{"compound": "ordered Hf0.5Ti0.5Ag5", "space_group": "I4/mmm, no. 139", "system": "+0.5% uniaxial strain along [001]", "method": "HSE06 hybrid DFT", "computed electronic band gap [eV]": 0.00}
{"compound": "PdSBr", "space_group": "C2/m, no. 12", "system": "+1.5% biaxial strain in the (001) plane", "method": "rev-vdW-DF2", "computed electronic band gap [eV]": 0.52}
{"compound": "V2Cr2C3", "space_group": "C2/m", "method": "RPA@r²SCAN", "E_f [eV per atom]": -0.33}
{"compound": "Ga7AlTe3Se5", "space_group": "P3m1", "system": "-1.5% biaxial strain in the (0001) plane", "method": "rev-vdW-DF2", "remark": "doubtful", "electron effective mass [m0]": 0.10}